Task: estimate the PBEsol on HSE06 geometries result for a defect pair of a F atom occupying an O lattice site and an O-site vacancy in α-Al₂O₃ (charge 0, spin 1/2, about C1 symmetry, nucleus: Al with 5 O at 1.88 to 2.01 Å, 2.71 Å from the atom with the most spin) (remark: the isotropic part lacks core polarization).
Answer: isotropic ²⁷Al hyperfine coupling a 459 MHz and axial ²⁷Al hyperfine coupling b (A∥ = a + 2b) 16.3 MHz

Task: estimate the PBEsol on HSE06 geometries result for a Si atom occupying a N lattice site in w-AlN (charge +2, spin 3/2, about C3v symmetry, nucleus: Al with 4 N at 1.86 to 2.11 Å, 1 Si at 2.42 Å and 3 Al at 2.61 Å, 2.42 Å from the atom with the most spin) (remark: the isotropic part lacks core polarization).
Answer: isotropic ²⁷Al hyperfine coupling a -8.19 MHz and axial ²⁷Al hyperfine coupling b (A∥ = a + 2b) 2.81 MHz